DFT-PBEsol gives Ba₄O₁₂PbSn₃ (space group Im-3m) an electronic density of states near the Fermi level (within about 0.4 eV) of 0.264 states/eV per atom.

r²SCAN+SOC gives Cu₂Yb (space group P6₃/mmc) an electronic density of states near the Fermi level (within about 0.4 eV) of 0.470 states/eV per atom.

DFT-HSE06 predicts that neutral V(In) (7-fold site) in In₄Rh₃ (space group R-3m) (supercell size: 28 atoms) has an electronic density of states near the Fermi level (within about 0.4 eV) of 0.428 states/eV per atom.

DFT-PBEsol gives Sn(Ni) in NiS₆Ta₃ (space group P6₃22) (substitution level 1/4) an electronic density of states near the Fermi level (within about 0.4 eV) of 0.449 states/eV per atom, a DOS spin polarization near EF of 0.85 %, a total spin magnetic moment of the cell of 3.931 μ_B and a largest local spin magnetic moment μ_spin of 0.693 μ_B.

DFT-r2SCAN gives a neutral Ce vacancy in CeNiAs (space group P-6m2) (24-atom cell) an electronic density of states near the Fermi level (within about 0.4 eV) of 1.100 states/eV per atom, a DOS spin polarization near EF of 64.89 %, a total spin magnetic moment of the cell of 4.934 μ_B and a largest local spin magnetic moment μ_spin of 0.781 μ_B.

r²SCAN+D3(BJ)-ATM+SOC predicts that Au₅Cu₇ (space group C2/m) has an electronic density of states near the Fermi level (within about 0.4 eV) of 0.281 states/eV per atom.

DFT-r2SCAN predicts that Si(Ge) in BaGeNi (space group Pnma) (substitution level 1/8) has an electronic density of states near the Fermi level (within about 0.4 eV) of 0.567 states/eV per atom.

HSE03 predicts that I substituting for Te in Nb5Te (space group C2/m) (1 in 4) has an electronic density of states near the Fermi level (within about 0.4 eV) of 0.594 states/eV per atom.

TM gives BiTeS2O (space group P4/nmm) an electronic density of states near the Fermi level (within about 0.4 eV) of 0.176 states/eV per atom.

OFR2 predicts that SbS (space group Cm) (remark: doubtful) has an electronic density of states near the Fermi level (within about 0.4 eV) of 0.137 states/eV per atom.

DFT-PBEsol gives Ga(Si) (5-fold site) in Ir₄La₂Si₃V (space group P-4m2) (substitution level 1/9) (remark: doubtful: it relaxed to a cell whose proportions differ from the given one's by over 8%) an electronic density of states near the Fermi level (within about 0.4 eV) of 0.695 states/eV per atom, a total spin magnetic moment of the cell of 0.000 μ_B and a largest local spin magnetic moment μ_spin of 0.000 μ_B.

DFT-r2SCAN gives Al₈Pt₇Ru (space group Pm-3m) (remark: doubtful) an electronic density of states near the Fermi level (within about 0.4 eV) of 0.377 states/eV per atom and a formation energy referenced to the Pm-3m phases of RuAl and PtAl of -19.34 meV atom⁻¹.

DFT-HSE06 predicts that CaMg14Zr (space group P4/mmm) has an electronic density of states near the Fermi level (within about 0.4 eV) of 0.480 states/eV per atom.

DFT-PBEsol predicts that hcp ruthenium has an electronic density of states near the Fermi level (within about 0.4 eV) of 0.797 states/eV per atom.

HISS+SOC predicts that Ca substituting for La in La2RuNi3 (space group R-3m) (1 in 8) has an electronic density of states near the Fermi level (within about 0.4 eV) of 0.502 states/eV per atom.

DFT-PBEsol gives B(P) (site 1 of 2) in La₅P₄S (space group C2/m) (substitution level 1/12) an electronic density of states near the Fermi level (within about 0.4 eV) of 0.340 states/eV per atom.